Formula; System; Theory; Remark; Result
melt-quenched amorphous InGaZnO4 (quench rate 3 K/ps); "O atom (of a hydroxyl; neighbours Zn at 2.11 Å (which has 5 O), In at 2.24 Å (6 O), Zn at 2.48 Å (5 O); H at 0.988 Å; 0.99 Å from the defect) at interstitial H (charge -1; as a hydroxyl; nearest metals In at 2.5 Å, In at 2.5 Å, In at 2.7 Å, Zn at 2.8 Å and Zn at 2.8 Å)"; r2SCAN ΔSCF; "a learned potential made the glass; it may ionize in a larger cell; metals trap two of the electrons, and in HSE06 such forms are almost never as stable as charge +1; includes a lasting rearrangement of the glass; without the cell's charged background, about 0.2 eV higher per unit of positive charge"; O 1s core-level binding energy shift relative to the O average in the defect-free film 0.46 eV
α-quartz SiO2; complex formed by F substituting for O and Zr substituting for Si, charge -1, atom: O with 1 Si at 1.60 Å and 1 Zr at 1.96 Å, 2.0 Å from the defect; HSE06 ΔSCF on r2SCAN geometries; such values missed their lab check; O 1s binding energy shift with respect to the pristine bulk -2.17 eV